DFT-LDA gives a V<sub>Sb</sub><sup>×</sup> center in ordered GaSb<sub>0.25</sub>As<sub>0.75</sub> (No. 156) (32-atom supercell, elemental reference states) (remark: doubtful: it includes the strain energy of another functional's geometry) a formation energy of 2.50 eV.

GGA-PBE predicts that the ordered GaAs<sub>0.5</sub>Sb<sub>0.5</sub> (11-20) surface (No. 156) (4.2-Å-thick slab) has an electron affinity (EA) of 3.72 eV.

GGA-PBEsol predicts that the CoAl<sub>2</sub> (11-20) surface (No. 164) (4.1-Å-thick slab) has a WF of 4.23 eV.

MACE-MPA-0 (machine-learned potential) gives ZnAlGaSe4 (I-4) a Debye temperature from elastic wave velocities of 261.0 K.

r2SCAN meta-GGA predicts that Sn substituting for As (next to 4 Al) in InAlAsSb (P3m1) (11.1% Sn) (remark: doubtful: the moment doesn't fit the electron count, so bands are partly filled on this k-mesh) has a net magnetic moment of the simulation cell (spin only) of 0.556 Bohr magnetons and a maximum local spin moment of 0.077 Bohr magnetons.

r2SCAN meta-GGA predicts that Y<sub>4</sub>As<sub>2</sub>Se<sub>3</sub> (No. 187) has a formation energy per atom of -1.69 eV/atom.

PBE+D3 gives an isolated sheet of Bi<sub>2</sub>Sb<sub>2</sub>Se<sub>3</sub>Te<sub>3</sub> (No. 8) (2L) a calculated E<sub>g</sub> (direct) of 0.400 eV.

GGA-PBEsol predicts that tetragonal Mo1 O5 P1 (P4/n, No. 85) has a magnetic moment per atom of 0.14 μB per atom.

EAM (force field) gives the Ta<sub>2</sub>WMo<sub>2</sub> (0 1 0) surface (No. 69) (6.9-Å-thick slab) a surface energy γ of 2.19 J/m2.

PET-MAD-S 1.6+D3(BJ) (machine-learned potential) gives ordered In<sub>0.5</sub>Ga<sub>0.5</sub>Sb (No. 156) a B<sub>0</sub> of 46 GPa.

MACE-MPA-0 (machine-learned potential) gives a Fe<sub>Mo</sub> center (site 1 of 2) in TaMo<sub>3</sub>S<sub>8</sub> (No. 187) (1 out of 9) (remark: doubtful: it includes the strain energy of another functional's geometry) a substitutional energy of 2.55 eV.

r²SCAN0 gives Hf<sub>4</sub>SiGe<sub>3</sub>O<sub>16</sub> (No. 215) a calculated electronic band gap of 7.26 eV.